Simulation summary

Calculations on Mn incorporated on the Al sublattice (Mn_Al) in tetragonal Pt3Al in #127 (1 of 8 replaced) with DFT (PBEsol) yield a density of states within about 0.4 eV of the Fermi energy of 0.602 states/eV per atom, an electron spin polarization in an energy window around EF of 9.90 %, a total spin magnetic moment of the cell of 4.526 μB and a maximum site-projected spin moment of 3.759 μB.